Within LDA, AuPTe (Cm) (+2.4% uniaxial strain along [010]) (remark: doubtful: the k-mesh, or the interpolation on it, may be too coarse) is found to have an electronic density of states near the Fermi level (within about 0.2 eV) of 0.304 states/eV per atom.

Within r2SCAN, Ca$_{2}$PtCuAl$_{4}$ (Amm2) is found to have an electronic density of states near the Fermi level (within about 0.2 eV) of 0.368 states/eV per atom, a Hill shear modulus of 45.57 GPa, an isotropic Young's modulus in the Voigt–Reuss–Hill (VRH) scheme of 110.1 GPa, a ν$_{H}$ of 0.208, a longitudinal sound speed in the polycrystalline material of 5.101 km/s and a transverse acoustic velocity v$_{T}$ in polycrystalline form of 3.096 km/s.

Within r2SCAN, Ca$_{2}$TaO$_{3}$ (Immm) (at 4 GPa) is found to have an electronic density of states near the Fermi level (within about 0.2 eV) of 0.381 states/eV per atom.

ScMn$_{2}$ (Fd$\bar{3}$m) was studied in HISS (remark: doubtful), where its electronic density of states near the Fermi level (within about 0.2 eV) equals 0.949 states/eV per atom, its Hill shear modulus equals 36.67 GPa, its isotropic Young's modulus in the Voigt–Reuss–Hill (VRH) scheme equals 79.78 GPa, its C11 equals 80.81 GPa, its C12 equals 7.99 GPa and its C44 equals 36.85 GPa.

Within N12-SX, Hf2Zr2Al3 (P6/mmm) (+2% biaxial strain in the (0001) plane) is found to have an electronic density of states near the Fermi level (within about 0.2 eV) of 0.279 states/eV per atom.

Within PBEsol, Ga$_{4}$AlN$_{2}$As$_{3}$ (R3m) (+2% biaxial strain in the (0001) plane) is found to have an electronic density of states near the Fermi level (within about 0.2 eV) of 0.072 states/eV per atom, a strain energy E$_{s}$ of 6.980 meV atom⁻¹ and an average in-plane normal stress (+ tensile, − compressive) of 3.390 GPa.

TiFeNiGa (F$\bar{4}$3m) was studied in HSE06 (remark: not the ground state; doubtful), where its electronic density of states near the Fermi level (within about 0.2 eV) equals 0.310 states/eV per atom, its spin polarization near the Fermi level equals 21.90 % and its maximum local spin moment equals 1.761 μ_B.

CaMgGa4 (P6/mmm) was studied in SCAN+rVV10, where its electronic density of states near the Fermi level (within about 0.2 eV) equals 0.381 states/eV per atom.